At the DFT-r2SCAN level, Ti_i in cubic Sc2O3 (Ia-3, no. 206) shows a nearest-neighbour Ti–O distance, charge state +3 of 1.99 Å, a nearest-neighbour Ti–O distance, charge state +2 of 2.10 Å, a nearest-neighbour Ti–O distance, charge state 0 of 2.14 Å, a nearest-neighbour Ti–O distance, charge state -1 of 2.17 Å and a nearest-neighbour Ti–O distance, charge state -2 of 2.18 Å.